At the r2SCAN level, Bi2O7Sn2 (Cc) shows a net magnetization of 0.0 μB per atom. According to r2SCAN+rVV10, KLi2NbS4 (I-42m) has a net magnetization of 0.0 μB per atom. According to r2SCAN, Y2Mg2Ru (I4/mmm) has a net magnetization of 0.0 μB per atom. According to r2SCAN, CsP2Pd4Si2Th (P4/mmm) has a net magnetization of 0.0 μB per atom. According to r2SCAN, LiP3Si2 (Cmc2_1) has a net magnetization of 0.0 μB per atom. At the r2SCAN level, As4ClCs3O12Ta2 (P2_1/c) shows a net magnetization of 0.0 μB per atom. At the r2SCAN level, N2NaNb (R3) shows a net magnetization of 0.0 μB per atom. At the r2SCAN+rVV10 level, OSn (Pca2_1) shows a net magnetization of 0.0 μB per atom. At the r2SCANh level, Co4I7PdSi4Y8 (R3m) (remark: the magnetic order is undecided) shows a net magnetization of 0.0 μB per atom. According to r2SCAN, Cr4C3 (Pm-3m) has a net magnetization of 0.0 μB per atom. At the r2SCAN+U+rVV10 level, Bi2Sb3Te5 (Pm) shows a net magnetization of 0.0 μB per atom. According to r2SCAN, cubic OSZr has a net magnetization of 0.0 μB per atom. At the r2SCAN level, Cu4NiZn (C2) shows a net magnetization of 0.0 μB per atom. At the r2SCAN level, Bi2C4Hf3Ti3 (P3m1) shows a net magnetization of 0.0 μB per atom. According to r2SCAN, Ni14Pd2B (I4/mmm) (remark: the magnetic order is undecided) has a net magnetization of 0.5 μB per atom. According to r2SCAN, GaGeNb (Cmcm) has a net magnetization of 0.0 μB per atom. According to r2SCAN+rVV10, Te2Tl2Zn (P4_2/mcm) has a net magnetization of 0.0 μB per atom. At the r2SCAN level, CoPd (P4/nmm) shows a net magnetization of 1.1 μB per atom. In the lab, CoPd (phase not stated) shows a saturation moment per atom of 1.16 μB. According to r2SCAN, L21 GaMnNi2 has a net magnetization of 1.2 μB per atom. As measured, it has a saturation moment per atom of 1.04 μB. At the r2SCAN+rVV10 level, AuCs5I4 (C2/m) shows a net magnetization of 0.0 μB per atom. At the r2SCAN level, AlN2Ti (P4/mmm) shows a net magnetization of 0.0 μB per atom. According to r2SCAN, CInSbZr2 (P3m1) has a net magnetization of 0.0 μB per atom. According to r2SCAN, Ca2Ge4O9 (P-1) has a net magnetization of 0.0 μB per atom. According to r2SCAN, AsO4Ta (Pna2_1) has a net magnetization of 0.0 μB per atom.